DFT results

When Br-covered Al3Sc(111) surface with Al/Sc termination (atomic Br adlayer) (simulation cell of 1.16 nm² in the surface plane) is calculated with rev-vdW-DF2, the work function Φ at 4.3 nm⁻² is 4.71 eV, the adsorbate Bader charge, averaged over the adlayer, at 4.3 adsorbates/nm² is -0.73 e, the work function Φ at 5.2 nm⁻² is 4.82 eV, the adsorbate Bader charge, averaged over the adlayer, at 5.2 adsorbates/nm² is -0.72 e, the work function Φ at 6.0 nm⁻² is 4.77 eV and the adsorbate Bader charge, averaged over the adlayer, at 6.0 adsorbates/nm² is -0.73 e.
We ran rev-vdW-DF2 on Al(CH3)/Ru(10-11) (simulation cell of 0.93 nm² in the surface plane) and found that its work function Φ at 6.5 nm⁻² is 4.88 eV, its adsorbate Bader charge, averaged over the adlayer, at 6.5 adsorbates/nm² is 1.12 e, its work function Φ at 7.6 nm⁻² is 4.80 eV, its adsorbate Bader charge, averaged over the adlayer, at 7.6 adsorbates/nm² is 1.12 e, its work function Φ at 8.6 nm⁻² is 4.83 eV and its adsorbate Bader charge, averaged over the adlayer, at 8.6 adsorbates/nm² is 1.13 e.
We ran rev-vdW-DF2//r²SCAN+rVV10 on Cl-covered Cu(111) at a coverage of 9.1 Cl atoms/nm², starting from the clean surface (lateral cell area of 0.66 nm²) (remark: r2SCAN+rVV10 missed its lab check on level shifts) and found that its surface work function is 6.00 eV and its ΔΦ relative to the unmodified surface is 0.94 eV.
We ran RPBE on rescaled r²SCAN geometries on a freestanding [111]-oriented nanowire, 0.47 nm in diameter, of W (Im-3m) (3-atom repeat unit) (remark: this method missed its lab check on elements' work functions) and found that its Φ is 4.15 eV.
We ran rev-vdW-DF2 on an adlayer of atomic Si on Co(0001) (0.85 nm² cell) and found that its work function Φ at 18.8 nm⁻² is 4.66 eV and its adsorbate Bader charge, averaged over the adlayer, at 18.8 adsorbates/nm² is 0.12 e.
We ran rev-vdW-DF2 on Mo(321) with an adlayer of F atoms (simulation cell of 1.11 nm² in the surface plane) and found that its work function Φ at 7.2 nm⁻² is 5.60 eV, its adsorbate Bader charge, averaged over the adlayer, at 7.2 adsorbates/nm² is -0.67 e, its work function Φ at 10.8 nm⁻² is 5.55 eV, its adsorbate Bader charge, averaged over the adlayer, at 10.8 adsorbates/nm² is -0.68 e, its work function Φ at 16.2 nm⁻² is 6.34 eV and its adsorbate Bader charge, averaged over the adlayer, at 16.2 adsorbates/nm² is -0.64 e.
We ran PBEsol on rescaled r²SCAN geometries on a freestanding 2.45 nm (111) film of CoSi2 (Fm-3m) (atomic layers: 24, termination: Si on Co (both surfaces), as-cut outer layer spacing: 0.77 Å) (remark: this method missed its lab check on elements' work functions) and found that its Φ is 5.14 eV.
We ran rev-vdW-DF2 on Ir(111) with an adlayer of I atoms (simulation cell of 1.03 nm² in the surface plane) and found that its work function Φ at 3.9 nm⁻² is 4.31 eV, its adsorbate Bader charge, averaged over the adlayer, at 3.9 adsorbates/nm² is 0.00 e, its work function Φ at 4.8 nm⁻² is 4.37 eV, its adsorbate Bader charge, averaged over the adlayer, at 4.8 adsorbates/nm² is -0.03 e, its work function Φ at 5.8 nm⁻² is 4.55 eV and its adsorbate Bader charge, averaged over the adlayer, at 5.8 adsorbates/nm² is -0.04 e.
We ran r²SCAN+rVV10 on initially unpassivated NiAl(110) with iodine adsorbed to an areal density of 13.0 atoms/nm² (lateral cell area of 0.92 nm²) (remark: a rebuilt layer, which a real surface needn't reach; this method missed its lab check on level shifts) and found that its surface work function is 4.88 eV and its ΔΦ relative to the unmodified surface is 0.01 eV.
We ran r²SCAN+rVV10 on an inhibitor layer of (dimethylamino)trimethylsilane (bound by SiMe3(NMe2) → SiC5H14N* + ½ H2) on bare TiN(100) (1.78 nm² cell, 0.6 molecules per nm²) (remark: its electronic state is in doubt; this layer may not form) and found that its work function (WF) is 2.75 eV.
When SiH-covered Co/Si-terminated CoSi(100) (simulation cell of 1.17 nm² in the surface plane) is calculated with rev-vdW-DF2, the work function Φ at 7.7 nm⁻² is 4.54 eV, the adsorbate Bader charge, averaged over the adlayer, at 7.7 adsorbates/nm² is 0.19 e, the work function Φ at 10.2 nm⁻² is 4.57 eV, the adsorbate Bader charge, averaged over the adlayer, at 10.2 adsorbates/nm² is 0.15 e, the work function Φ at 12.8 nm⁻² is 4.60 eV and the adsorbate Bader charge, averaged over the adlayer, at 12.8 adsorbates/nm² is 0.11 e.
We ran rev-vdW-DF2 on C adatoms on the Si-terminated (011) surface of MnP-type RhSi (axes b < a < c) (simulation cell of 1.58 nm² in the surface plane) and found that its work function Φ at 0.6 nm⁻² is 4.93 eV, its adsorbate Bader charge, averaged over the adlayer, at 0.6 adsorbates/nm² is -1.67 e, its work function Φ at 2.5 nm⁻² is 5.15 eV and its adsorbate Bader charge, averaged over the adlayer, at 2.5 adsorbates/nm² is -1.68 e.
We ran rev-vdW-DF2 on the Si/Ti-terminated (131) surface of C54-type TiSi2 with an adsorbed SiH3 layer (lattice constants a < b < c) (simulation cell of 1.11 nm² in the surface plane) and found that its work function Φ at 3.6 nm⁻² is 4.63 eV, its adsorbate Bader charge, averaged over the adlayer, at 3.6 adsorbates/nm² is -0.27 e, its work function Φ at 4.5 nm⁻² is 4.56 eV, its adsorbate Bader charge, averaged over the adlayer, at 4.5 adsorbates/nm² is -0.27 e, its work function Φ at 5.4 nm⁻² is 4.48 eV and its adsorbate Bader charge, averaged over the adlayer, at 5.4 adsorbates/nm² is -0.26 e.
We ran r²SCAN+rVV10 on one Nb atom on free-standing graphene with a single C vacancy whose 3 rim atoms are replaced by N (where it lands, in a periodic sheet of 71 atoms) and found that its work function of the atom-bearing side is 4.29 eV.
When an adlayer of CN on Si-terminated PtSi(011) (axes b < a < c) (1.58 nm² cell) is calculated with rev-vdW-DF2, the work function Φ at 0.6 nm⁻² is 5.58 eV, the adsorbate Bader charge, averaged over the adlayer, at 0.6 adsorbates/nm² is -0.84 e, the work function Φ at 2.5 nm⁻² is 6.87 eV, the adsorbate Bader charge, averaged over the adlayer, at 2.5 adsorbates/nm² is -0.81 e, the work function Φ at 5.1 nm⁻² is 8.03 eV and the adsorbate Bader charge, averaged over the adlayer, at 5.1 adsorbates/nm² is -0.77 e.
When a layer of adsorbed PF3 on the Si-terminated IrSi(011) slab (axes labelled so that b < a < c) (simulation cell of 1.57 nm² in the surface plane) is calculated with rev-vdW-DF2 (remark: the surface itself rearranges; at best metastable in rev-vdW-DF2; a forced packing, past saturation), the work function Φ at 6.4 nm⁻² is 5.49 eV and the adsorbate Bader charge, averaged over the adlayer, at 6.4 adsorbates/nm² is 0.03 e.
We ran rev-vdW-DF2 on Mo/N-terminated β-Mo2N(001) covered with atomic iodine (simulation cell of 1.08 nm² in the surface plane) and found that its work function Φ at 0.9 nm⁻² is 4.17 eV, its adsorbate Bader charge, averaged over the adlayer, at 0.9 adsorbates/nm² is -0.41 e, its work function Φ at 1.9 nm⁻² is 4.15 eV, its adsorbate Bader charge, averaged over the adlayer, at 1.9 adsorbates/nm² is -0.41 e, its work function Φ at 2.8 nm⁻² is 4.11 eV and its adsorbate Bader charge, averaged over the adlayer, at 2.8 adsorbates/nm² is -0.41 e.
We ran r²SCAN+rVV10 on coherently strained Mo on Os(0001) (3 ML coverage) and found that its surface work function is 5.17 eV, its d_min between first-ML atoms and substrate Os is 2.72 Å, its QTAIM (Bader) charge per atom of the first layer is 0.29 e, its unsigned Hirshfeld spin moment per atom in the outermost layer is 0.00 μB and its d-band center of the topmost atomic layer (EF = 0) is 0.01 eV.
We ran rev-vdW-DF2 on an adlayer of ScCp on Sc/Si-terminated ScSi(010) (axes c < a < b) (1.6 nm² cell) (remark: lies above a mixture of thinner and denser layers in rev-vdW-DF2) and found that its work function Φ at 1.3 nm⁻² is 3.01 eV and its work function Φ at 1.9 nm⁻² is 3.01 eV.
We ran RPBE on rescaled r²SCAN geometries on a freestanding 1.28 nm (100) film of NiSi (Pnma) (atomic layers: 20, termination: Si on Ni (both surfaces), as-cut outer layer spacing: 0.87 Å) (remark: this method missed its lab check on elements' work functions) and found that its Φ is 4.74 eV.
When one Pb atom on free-standing pristine monolayer 1T-TiS2 (where it lands, in a periodic sheet of 48 atoms) is calculated with r²SCAN+rVV10, the work function of the atom-bearing side is 4.79 eV.
When coherently strained Co on Al(110) (3 ML coverage) is calculated with r²SCAN+rVV10 (remark: two layers have merged into one denser, buckled layer; a form with a torn or sheared substrate is lower), the surface work function is 4.79 eV, the d_min between first-ML atoms and substrate Al is 2.35 Å, the unsigned Hirshfeld spin moment per atom in the outermost layer is 2.04 μB and the d-band center of the topmost atomic layer (EF = 0) is -1.92 eV.
When an adlayer of NH3 on Si/Ti-terminated Ti5Si3(0001) (1.44 nm² cell) is calculated with rev-vdW-DF2 (remark: the program warned about an electronic state), the work function Φ at 0.7 nm⁻² is 3.94 eV, the adsorbate Bader charge, averaged over the adlayer, at 0.7 adsorbates/nm² is 0.05 e, the work function Φ at 2.8 nm⁻² is 2.65 eV, the adsorbate Bader charge, averaged over the adlayer, at 2.8 adsorbates/nm² is 0.00 e, the work function Φ at 4.2 nm⁻² is 2.25 eV and the adsorbate Bader charge, averaged over the adlayer, at 4.2 adsorbates/nm² is -0.03 e.
When CH3CH(CH2)CH3 overlayer on θ-CuAl2(001) with Al termination (simulation cell of 1.46 nm² in the surface plane) is calculated with rev-vdW-DF2 (remark: the surface itself rearranges; at best metastable in rev-vdW-DF2; may be far too high, as forms that rebuild the surface were set aside), the work function Φ at 6.2 nm⁻² is 3.89 eV and the adsorbate Bader charge, averaged over the adlayer, at 6.2 adsorbates/nm² is -0.72 e.
When coherently strained Ti on Nb(100) (2 ML coverage) is calculated with r²SCAN+rVV10, the surface work function is 3.40 eV, the d_min between first-ML atoms and substrate Nb is 2.82 Å, the QTAIM (Bader) charge per atom of the first layer is 0.49 e, the unsigned Hirshfeld spin moment per atom in the outermost layer is 0.37 μB and the d-band center of the topmost atomic layer (EF = 0) is 1.08 eV.
When a pseudomorphic Re overlayer on clean cubic TaN(100) (3 ML coverage) is calculated with r²SCAN+rVV10 (remark: includes a change of the substrate itself; a soft, vacancy-free slab, unlike the real crystal; the slab's layers can slide, which moves energies by 0.2 eV), the surface work function is 4.37 eV, the d_min between first-ML atoms and substrate N is 2.12 Å, the QTAIM (Bader) charge per atom of the first layer is -0.18 e, the unsigned Hirshfeld spin moment per atom in the outermost layer is 0.00 μB and the d-band center of the topmost atomic layer (EF = 0) is -1.02 eV.
We ran r²SCAN+rVV10 on a coherently strained Zn film on a WS2 monolayer (1 monolayer) and found that its surface work function is 3.94 eV, its d_min between first-ML atoms and substrate S is 2.76 Å, its QTAIM (Bader) charge per atom of the first layer is 0.08 e and its unsigned Hirshfeld spin moment per atom in the outermost layer is 0.00 μB.
When coherently strained Ta on V(100) (1 monolayer) is calculated with r²SCAN+rVV10 (remark: the slab's magnetism may be an artefact), the surface work function is 4.61 eV, the d_min between first-ML atoms and substrate V is 2.65 Å, the QTAIM (Bader) charge per atom of the first layer is -0.32 e, the unsigned Hirshfeld spin moment per atom in the outermost layer is 0.00 μB and the d-band center of the topmost atomic layer (EF = 0) is 0.84 eV.
When a free-standing 0.64 nm thick (110) film of IrAl (Pm-3m) (3 atomic layers) is calculated with r2SCAN (remark: this method missed its lab check on elements' work functions), the Φ is 5.10 eV.
When (CH3)3CN adlayer on the Si-terminated TaSi2 (10-12) facet (simulation cell of 1.53 nm² in the surface plane) is calculated with rev-vdW-DF2, the work function Φ at 0.7 nm⁻² is 4.51 eV, the adsorbate Bader charge, averaged over the adlayer, at 0.7 adsorbates/nm² is -1.30 e, the work function Φ at 1.3 nm⁻² is 4.10 eV, the adsorbate Bader charge, averaged over the adlayer, at 1.3 adsorbates/nm² is -1.31 e, the work function Φ at 2.0 nm⁻² is 3.89 eV and the adsorbate Bader charge, averaged over the adlayer, at 2.0 adsorbates/nm² is -1.34 e.
We ran RPBE on rescaled PBEsol geometries on a freestanding [100]-oriented nanowire, 1.25 nm in diameter, of Pt (Fm-3m) (32-atom repeat unit) (remark: this method missed its lab check on elements' work functions) and found that its Φ is 5.18 eV.
When H-covered Ni(110) at a coverage of 23.6 H atoms/nm², starting from the clean surface (lateral cell area of 0.68 nm²) is calculated with rev-vdW-DF2//r²SCAN+rVV10 (remark: its electronic state is in doubt; r2SCAN+rVV10 missed its lab check on level shifts), the surface work function is 5.72 eV and the ΔΦ relative to the unmodified surface is 0.94 eV.